Computed values

Mn4P3 [C2/m] by PET-OMat-S (machine-learned potential) (remark: without LO-TO splitting) → top zone-centre optical mode 468 cm^-1
indium aluminum oxide (InAlO3) [#161], -2% isotropic strain within the (10-10) plane by DFT (PBEsol) (remark: without LO-TO splitting) → top zone-centre optical mode 705 cm^-1
intermetallic Cr2PtPdNi2 [#123] by DFT (PBEsol) (remark: not the ground state; doubtful; without LO-TO splitting) → top zone-centre optical mode 308 cm^-1
Pu [#70], +3.6% isotropic strain within the (010) plane by DFT (PBEsol) (remark: without LO-TO splitting) → top zone-centre optical mode 167 cm^-1
Nb3WCN2 [Imm2] by PET-OMAD-S (machine-learned potential) (remark: without LO-TO splitting) → top zone-centre optical mode 709 cm^-1
GaAlAsSb [#10] by PET-OMAD-S (machine-learned potential) (remark: without LO-TO splitting) → top zone-centre optical mode 376 cm^-1
lithium tungsten oxide (Li6WO6) [#148], keeping the Li6UO6 lattice by DFT (r2SCAN) (remark: without LO-TO splitting) → top zone-centre optical mode 749 cm^-1
AuBe5-type UNi5, +3% (001) biaxial strain, out-of-plane dimension fixed by GAM (remark: without LO-TO splitting) → top zone-centre optical mode 342 cm^-1
potassium gold arsenide (K5AuAs2) [#166] by DFT (PBEsol) (remark: without LO-TO splitting) → top zone-centre optical mode 197 cm^-1
iron gold silicide (Fe2Au5Si) [#55] by DFT (PBEsol) (remark: not the ground state; without LO-TO splitting) → top zone-centre optical mode 284 cm^-1
Zr2FeSi2 [C2/m] by hybrid DFT (HSE06) (remark: without LO-TO splitting) → top zone-centre optical mode 460 cm^-1
BaSrNi2Rh4In8 [#10] by DFT (PBEsol) (remark: without LO-TO splitting) → top zone-centre optical mode 205 cm^-1
intermetallic YGa12 [#225] by PET-MAD-S 1.6 (machine-learned potential) (remark: without LO-TO splitting) → top zone-centre optical mode 315 cm^-1
C8H20AsLiO4 [#15], 6 GPa by rVV10 (remark: without LO-TO splitting) → top zone-centre optical mode 3097 cm^-1
zinc lead telluride (Zn2PbTe4) [#121] by PET-OMAD-S (machine-learned potential) (remark: without LO-TO splitting) → top zone-centre optical mode 179 cm^-1
intermetallic CaPdAgSn2 [#119] by PET-OMat-S (machine-learned potential) (remark: without LO-TO splitting) → top zone-centre optical mode 182 cm^-1